Calculations on CH3C adsorbed on CoSi(100) exposing both Co and Si atoms with rev-vdW-DF2 (remark: this method missed its lab check) yield an energy of formation from CH4(g) and H2(g) of 1.81 eV.

Calculations on the aqueous cleavage of the Si-O bond of Si(CH3)(OH)2-OSiH3 (a cluster model of a low-k organosilicate) by HO2⁻ (keeping its O-O bond) (3 further explicit waters, etchant at 1 mol/L, associative path) with LC-ωPBE-D3(BJ)/SMD//B3LYP-D4 (remark: this method missed its lab check; the change with temperature is unreliable) yield a lg(k/s⁻¹) per bond from Eyring theory at 80 °C and c(etchant) = 1 mol/L of 2.8.

With rev-vdW-DF2, we obtain for the reaction Pt(Cp)* → Pt* + (Cp)* on Si-terminated PtSi(011) (axes b < a < c) (remark: the saddle has no imaginary mode on a rigid slab) a Pt-C bond length in the transition state (breaking bond) of 3.23 angstrom, a net Bader charge on the adsorbate in the activated complex of -1.42 e and a change in forward activation energy on including zero-point energy of -0.01 eV.

Calculations on interstitial F at the (113) twin boundary in C54 TiSi2 (one solute atom per 0.72 nm², with a the shortest axis and c the longest) with r2SCAN meta-GGA (remark: not checked against measurements; the fracture surfaces are metastable) yield a Rice-Wang change in work of separation per solute atom, solute left in its as-cleaved position (negative if embrittling) of -1.71 eV, a change in ideal work of separation per area, solute remaining where cleavage leaves it of -0.38 J/m² and a bulk-to-free-surface segregation energy of an interstitial solute in TiSi2, solute left as cleaved (negative ⇒ segregation favoured) of -4.28 eV.

Calculations on an In atom (neighbours O at 2.06, 2.08, 2.18 and 2.25 Å; nearest metal In at 3.05 Å; 1.88 Å from the defect) at an O vacancy (charge +1; the missing O was bonded to 2 In and 1 Ga; nearest metals In at 1.9 Å, In at 2.2 Å, Ga at 2.9 Å, Ga at 3.2 Å and Zn at 3.2 Å) in reduced-density amorphous InGaZnO4 (ρ = 5.53 g cm⁻³) with LAK on r2SCAN geometries (remark: a learned potential made the glass; this form is never the stable one in HSE06) yield a s-orbital spin population in the atom's PAW sphere of 0.055 electrons, an on-site p spin magnetisation within the PAW radius of 0.068 electrons and an atomic d spin population ρd within the PAW radius of 0.010 electrons.

With optB88-vdW on rev-vdW-DF2 geometries, we obtain for an ordered monolayer of the amine C4H11N (R-NH2 → RNH2*, R = butyl) on bare monoclinic HfO2(-111) (2.29 molecules per nm², 1 per cell) (remark: not checked against measurements) a per-molecule reaction energy ΔEr (from the uncoated surface and gaseous reactant, ΔEr < 0 favorable) of -1.90 eV.

Calculations on tricarbonyl(1,3-cyclohexadiene)ruthenium adsorbed on clean W(110) surface (A = 1.13 nm² per cell) with transition-state theory on optB88-vdW//r2SCAN+rVV10 (remark: not checked against measurements) yield a kB T² d ln k_des/dT for molecular desorption at 250 °C of 4.72 eV, a log10 of the rate coefficient for molecular desorption in s⁻¹ at 150 °C of -34.6, a log10 of the rate coefficient for molecular desorption in s⁻¹ at 250 °C of -23.8, a log10 of the rate coefficient for molecular desorption in s⁻¹ at 350 °C of -16.5 and a log10 of the rate coefficient for molecular desorption in s⁻¹ at 450 °C of -11.3.

Calculations on 1/6[-1-12](111) slip in PbSe (lead(II) selenide) in Fm-3m with LDA on r2SCAN geometries (remark: not checked against measurements; the crystal is soft or unstable, so it depends on the cell's height) yield an unstable stacking energy, atoms relaxed only perpendicular to the fault plane of 365 mJ/m² and a generalised stacking fault energy at complete slip, with relaxation restricted to the normal direction of 315 mJ/m².

With DD-r2SCAN, we obtain for a zinc substitutional in C (carbon) in Fd-3m (most favourable atomic arrangement for each defect charge) (remark: the spin is unsure) a charge-state transition level (-1/0) referenced to the VBM of 2.09 eV, a pressure dependence of the (0/-1) level above EV, d(ET − EV)/dP of 1 meV/GPa and a pressure coefficient of the energy separation from the (0/-1) level up to the CBM of 4 meV/GPa.

With HISS, we obtain for a vacancy of Si in diamond cubic Si in Fd-3m (net spin 0 μB at charge +2 and 1 μB at charge +1) (remark: may be wrong, to judge by measurements) a mass-weighted atomic displacement between the relaxed +2 and +1 charge states of 1.32 amu^½ Å and a largest shift in atomic position between the relaxed +2 and +1 charge states of 0.12 angstrom.

With r2SCAN meta-GGA, we obtain for Ga_Si at a single Shockley stacking fault (1SSF) of type (4,2) on (0001) in SiC (silicon carbide) in P63mc (6H polytype, Zhdanov stacking sequence running towards the silicon face, in the -1 charge state) a gallium Bader net charge at the nearest site to the fault plane of 1.32 e, a shortest interatomic distance from Ga at the site adjacent to the fault plane (closest site) of 1.993 angstrom, a Bader charge of Ga far from the fault of 1.31 e and a dNN(Ga) far from the fault of 1.996 angstrom.

With RPBE, we obtain for Ti(0001) a work function Φ of 4.00 eV.

Calculations on an additional Cl atom in a-TaN (in one cell, at the most stable site, with nearby atoms Ta 2.45, Ta 2.53, N 2.58, N 2.74, Ta 2.75, N 2.76, Ta 2.78 Å away) with r2SCAN meta-GGA (remark: a learned potential made the glass) yield a Bader charge on Cl of -0.71 e, an approximate partial volume of Cl of 6.9 Å3 and a largest shift in a host atom's position (one nitrogen atom) of 0.27 angstrom.

Calculations on Si-Si scission by H3PO4(aq) (Si model cluster: SiH2(SiH3)-SiH3) (direct mechanism with no adduct intermediate, 3 additional explicit waters, etchant concentration 1 mol/L) with ωB97M-V/SMD//B3LYP-D4 (remark: this method missed its lab check) yield a gas-phase electronic energy component of the Gibbs free energy of activation at 25 °C of 53.2 kJ mol⁻¹, an implicit solvation contribution to the free energy barrier at 25 °C of 27.8 kJ mol⁻¹, a zero-point vibrational energy (ZPVE) contribution to the Gibbs energy of activation at 25 °C of -2.5 kJ mol⁻¹, a thermal enthalpy term ΔH‡_therm of the Gibbs energy of activation at 25 °C of -2.2 kJ mol⁻¹ and a -TΔS term in the Gibbs free energy barrier at 25 °C of 57.2 kJ mol⁻¹.

With CCSD(T)//ωB97X-D3(BJ), we obtain for dissociative electron capture by OF yielding O⁻ + F in the gas phase (remark: not checked against measurements) an Eth (thermochemical, 0 K) of 0.73 eV.

Calculations on an Al atom (in CH3Al; bonded to C, and to 3 O of the surface) of the adsorbed product of the step O-H* + O-AlMe2* → (O)2AlMe* + CH4 (earlier: AlMe3 monomer binds at O-H and loses Me as CH4) on hydroxylated α-Al2O3(0001), with 15.3 bridging OH per nm² (coverage 0.73 per nm²) with PBEsol ΔSCF on r2SCAN+rVV10 geometries (remark: not checked against measurements; the product may have lower forms) yield a ΔBE(Al 2p3/2) vs. Al bonded to 3 C in AlMe3(g) of -2.04 eV.

Calculations on a single Co adatom on Pt(111) covered by one pseudomorphic Ag layer with transition-state theory on RPBE with PBEsol's prefactor (remark: not checked against measurements; the added element's arrangement is assumed; only a scale, as the barrier is under 3 kT) yield a hopping rate per path in the easiest direction at 25 °C of 5.4e+11 s⁻¹, a hopping rate per path in the easiest direction at 100 °C of 7.2e+11 s⁻¹, a hopping rate per path in the easiest direction at 250 °C of 1e+12 s⁻¹ and a hopping rate per path in the easiest direction at 400 °C of 1.2e+12 s⁻¹.

With r2SCAN-D4//ωB97X-D3(BJ), we obtain for gaseous Mo(CO)(PH3)⁺ (sextet, cation of: carbonyl(phosphine)molybdenum) a ΔE_elec (quartet − sextet) of 0.26 eV.

Calculations on an O atom (bonded to 3 In and 1 Zn; 3.43 Å from the defect) at an O vacancy holding one H (charge +1; as H on metal; the missing O was bonded to 1 Ga and 2 Zn; nearest metals Ga at 1.9 Å, Zn at 2.0 Å, Zn at 2.3 Å, In at 3.0 Å and Ga at 3.4 Å) in amorphous phase of In-Ga-Zn-O with 5:1:3 cation stoichiometry with LAK on r2SCAN geometries (remark: such values missed their lab check; a learned potential made the glass) yield a ¹⁷O quadrupolar coupling constant C_Q of 2.52 MHz.

Calculations on SiSiSi on Ir(211) with optB88-vdW//rev-vdW-DF2 (remark: the same calculation in rev-vdW-DF2 missed its lab check; an adsorbate's atoms are at most weakly bonded to each other) yield an energy of formation from SiH4(g) and H2(g) of -5.85 eV.

Calculations on gaseous MnCp(OH) (name: (cyclopentadienyl)(hydroxo)manganese) with ωB97X-D3(BJ) yield a center-to-ligand d_min(Mn–C) of 2.354 angstrom, a longest Mn–C distance from the central atom to a ligand of 2.366 angstrom, an interatomic distance d(Mn-O) of 1.847 angstrom and a ∠Cp–Mn–O of 174 °.

With RPBE ΔSCF on r2SCAN+rVV10 geometries, we obtain for an N atom (bonded to 2 C and Ta; N-C 1.44 Å, N-Ta 2.06 Å) of intact adsorbed Ta(NMe2)5 on bare TiN(100) (coverage 0.86 per nm²) (remark: not checked against measurements; the hole is probably overscreened in this small cell; a charge-transfer final state, so the main line may lie higher) a core-level N 1s binding-energy shift (relative to N bonded to 2 C and Ta in gaseous Ta(NMe2)5, 1.45, 1.45 and 1.98 Å from its heavy neighbours, after adding the adsorbate-free surface's work function) of -2.27 eV.

With r2SCAN+rVV10 on rescaled PBEsol geometries, we obtain for the step along [001] on the (110) surface of Cu in Fm-3m (unreconstructed, one layer high) (remark: this method missed its lab check; not converged with the slab's thickness or the k-mesh; sensitive to numerical error, as the lowest step costs so little) a ratio of this step's formation energy per unit length to that of the step along [1-10] of 7.50.

With HSE06 hybrid DFT, we obtain for oxygen on the nitrogen site in β-silicon nitride in P63/m (N 2c site on the threefold axis, +1 charge state) a smallest eigenvalue of the on-site force-constant matrix of O of 10.4 eV/Å², an intermediate principal on-site spring constant k_mid of oxygen of 22.3 eV/Å² and an on-site force constant of O along the stiffest direction of 22.3 eV/Å².

Calculations on an O vacancy with added 2 H near the interface of amorphous Al2O3 on amorphous InGaZnO4 (6.6 Å into the amorphous InGaZnO4 from interface 2) with HSE06 hybrid DFT (remark: one site in one model; one charge is only metastable; the glass itself may hold the carrier; the passivant doesn't stay bonded at the defect; a nearby site is lower; a lower state of another sort isn't counted; includes a wider rearrangement of the stack; an unsure charge correction; this method missed its lab check) yield a trap energy ET − EV for the +4/+3 transition, with respect to the a-InGaZnO4 valence band of 3.41 eV.

Calculations on Ru(CH3NC(CH3)NCH2)(Me-amd)(CO)2 adsorbed on Ru/Si-terminated CsCl-type RuSi(110) (Me-amd: N,N'-dimethylacetamidinate) with RPBE//rev-vdW-DF2 (remark: the same calculation in rev-vdW-DF2 missed its lab check; some starts fell apart, so it may be short-lived) yield an E_form (ref. Ru(s), CH4(g), NH3(g), H2O(g), H2(g)) of 15.98 eV.

Calculations on the gas-phase dissociative electron attachment e⁻ + Me-amd → CH3NCNCH3⁻ + CH3 (parent molecule: the neutral radical of the N,N'-dimethylacetamidinato ligand) with PBE0-D3(BJ)//ωB97X-D3(BJ) (remark: not checked against measurements) yield an Eth (thermochemical, 0 K) of 1.70 eV.

With scalar-relativistic r2SCAN, we obtain for an isolated pair of neutral Cr and Sb atoms (lowest electronic state found, relative to the separate atoms) (remark: not checked against measurements) an interaction energy ΔE_int at 0.7 Å of 619.5 eV, an interaction energy ΔE_int at 0.8 Å of 384.5 eV, an interaction energy ΔE_int at 0.9 Å of 251.2 eV, an interaction energy ΔE_int at 1 Å of 166.8 eV, an interaction energy ΔE_int at 1.1 Å of 110.7 eV and an interaction energy ΔE_int at 1.2 Å of 72.55 eV.

With LC-ωPBE-D3(BJ)/SMD//B3LYP-D4, we obtain for the aqueous oxidation of the Si-H bond of Si(NH2)3-H (a cluster model of hydrogen-rich nitride or polysilazane) by HO2⁻ (stepwise oxidation mechanism, 3 additional explicit waters, etchant concentration 1 mol/L) (remark: this method missed its lab check) an effective activation Gibbs energy at 25 °C (maximum rise above the lowest preceding minimum, reactants included) of 89.1 kJ mol⁻¹ and a lg(k/s⁻¹) per bond from Eyring theory at 25 °C and c(etchant) = 1 mol/L of -2.8.

With RPBE//rev-vdW-DF2, we obtain for Al(CH3)3/θ-CuAl2(001) (Al termination, Cl precoverage 8.2 nm⁻²) (in-plane cell area 1.46 nm²) (remark: the same calculation in rev-vdW-DF2 missed its lab check on clean surfaces; the surface itself rearranges; it binds differently on the clean surface) a change in adsorption energy relative to the clean surface (positive = weaker binding) of 0.74 eV.

Calculations on the band of the bend of HfH bonded to five C, N and O (mixed with the torsion of OH bonded to Si; one mode per cell) at the reacting site after the step O-Hf(C5H5)(NMe2)2* → O-HfH(C5H5)(NMe2)* + MeN=CH2 (earlier: HfCp(NMe2)3 binds at O-H and loses NMe2 as HNMe2) on (101) surface of α-cristobalite SiO2 with 4.9 Q³ silanols/nm² (in-plane cell area of 1.6 nm²) with r2SCAN+rVV10 (remark: such values missed their lab check in r2SCAN+rVV10; the product may have lower forms) yield a harmonic normal-mode frequency of 764 cm-1 and a harmonic frequency with H replaced by D of 545 cm-1.

Calculations on germanium-doped Hf0.5Zr0.5O2 in the polar Pca2_1 phase, Ge on 6.25% of cation sites (film constrained in plane to the (001) net of the polar phase, biaxially strained by +2%, own lowest-energy orientation, alloy modeled by one Hf15Zr15Ge2O64 SQS) with r2SCAN+rVV10 (remark: not checked against measurements) yield a shortest lattice parameter of the pseudocubic cell of 4.967 angstrom, a median of the three pseudocubic lattice parameters of 5.118 angstrom and a largest of the three pseudocubic cell lengths of 5.383 angstrom.